NbRh in Pmma, orthorhombic by DFT-r2SCAN → bare conduction-electron plasma energy Ep 6.24 eV, unscreened plasma energy (minimum over polarisation directions) 5.43 eV, lowest plasmon energy ħω_pl 10.55 eV, plasmonic quality factor −ε1/ε2 at 633 nm 0.02, solar-weighted absorptance of an optically thick sample 36 %, daylight transmittance of a 10 nm film 17 %
TiGeTe in P4/nmm by r2SCAN+rVV10 → reflectance at 450 nm 46 %, reflectance at 550 nm 45 %, reflectance at 633 nm 46 %, reflectance at 650 nm 47 %